Calculations on V5CuFe4 (space group P4/mmm) with SevenNet-l3i5 (machine-learned potential) (remark: doubtful: it relaxed to a cell whose proportions differ from the given one's by over 8%) yield a formation energy per atom of -0.12 eV per atom. Calculations on HfCuSi2 (space group P4/nmm) with hybrid DFT (HSE06) yield a formation energy per atom of -0.48 eV per atom. Calculations on C10H8I2N2Pt (space group C2/c) with rVV10 yield a formation energy per atom of -0.14 eV per atom. With HSE06+D3(BJ), we obtain for C22H24S4 (space group P-1) (remark: doubtful: the cell isn't fully relaxed) a formation energy per atom of -0.07 eV per atom.